First-principles data

Calculations on the titanium zinc oxide Ti$_{3}$ZnO (P6$_{3}$/mmc) with DFT-r2SCAN yield a near-Fermi-level density of states (DOS, window half-width ≈ 0.2 eV) of 0.857 states/eV per atom.

With DFT (LDA), we obtain for the La-Rh-Sn compound LaRhSn$_{3}$ (I4mm) a near-Fermi-level density of states (DOS, window half-width ≈ 0.2 eV) of 0.369 states/eV per atom.

With DFT-PBEsol, we obtain for KInO2 (P63/mmc) a G$_{VRH}$ of 50.08 GPa, an isotropic Young's modulus in the Voigt–Reuss–Hill (VRH) scheme of 128.1 GPa, an elastic stiffness c11 of 187.8 GPa, an elastic stiffness c12 of 74.36 GPa and an elastic stiffness c13 of 45.72 GPa.

With DFT-r2SCAN, we obtain for the potassium sodium phosphide KNa$_{2}$P (Pmmn) a lowest optical phonon frequency at Γ (imaginary shown as negative) of 52.15 1/cm.

With DFT-PBEsol, we obtain for the barium magnesium telluride BaMgTe$_{2}$ (R3m) a Θ$_{D}$ (elastic) of 199.8 K.

Calculations on Mg1 S1 Se5 Sr5 (Cm) with evGW@r²SCAN yield a computed band gap of 3.98 eV.

With OFR2, we obtain for the barium strontium zirconium oxide Ba$_{2}$SrZr$_{3}$O$_{9}$ (P3m1) (remark: doubtful) a volume of 14.5 A^3/atom.

Calculations on ordered SrSn$_{2}$Sb$_{0.5}$As$_{1.5}$ (Cm) with DFT-HSE06 yield a computed band gap of 0.15 eV.

With RPA@r²SCAN, we obtain for CuAlS2 (P63/mmc) a ΔE$_{f}$ of -1.01 eV per atom.

With r²SCAN-L, we obtain for PtNi2Si (I4/mcm) (remark: doubtful: it includes the strain energy of another functional's geometry) a ΔE$_{f}$ of -0.42 eV per atom.

Calculations on clausthalite (PbSe) ([001]–[110] shear strain: +1.8%) with DFT (LDA) (remark: without LO-TO splitting) yield a top zone-centre optical mode of 46 1/cm. In experiments on unstrained PbSe (NaCl type, Fm-3m), the zone-centre TO phonon is 44 cm⁻¹ (77 K).

Calculations on the silver sodium iridium hydride Ag$_{2}$NaIrH$_{6}$ (Fm-3m) with DFT-PBEsol yield a m$_{h}$* (harmonic average over directions) of 0.857 m_e and a maximum zone-centre vibrational frequency of the computational cell of 2334 1/cm.